Computed values

Ca2Pd2Bi (space group C2/c), (010) surface, 8.5 Å film by DFT-r2SCAN → DOS within ~0.2 eV of E$_F$ 0.362 states/eV per atom
Ti4Ir2Co (space group R-3m) by DFT-r2SCAN → DOS within ~0.2 eV of E$_F$ 0.674 states/eV per atom, spin polarization near the Fermi level 31.76 %, largest on-site spin moment 1.461 Bohr magnetons
La$_2$Au$_4$Ag$_3$, (001)-cut slab, ~7 Å thick, indexed on the ordered crystal's axes, outermost Au replaced by Cu by DFT-r2SCAN → DOS within ~0.2 eV of E$_F$ 0.582 states/eV per atom
HfZrC (space group P3m1) by DFT-r2SCAN → DOS within ~0.2 eV of E$_F$ 0.608 states/eV per atom, avg. Fermi velocity v$_F$ 3.407 10⁵ m/s
(010) NbCo surface (space group Pnma, orthorhombic), 4.0 Å thick film by mBEEF → DOS within ~0.2 eV of E$_F$ 0.994 states/eV per atom
YbGa2Al2 (space group I4/mmm) by TM → DOS within ~0.2 eV of E$_F$ 0.296 states/eV per atom
NbPd (space group P4/mmm) by DFT-r2SCAN → DOS within ~0.2 eV of E$_F$ 0.800 states/eV per atom, avg. Fermi velocity v$_F$ 5.142 10⁵ m/s
(100) MnPdNiGa surface (space group I$\bar{4}$m2, tetragonal), 3.8 Å thick film by r2SCAN+rVV10 → DOS within ~0.2 eV of E$_F$ 0.481 states/eV per atom, largest on-site spin moment 4.271 Bohr magnetons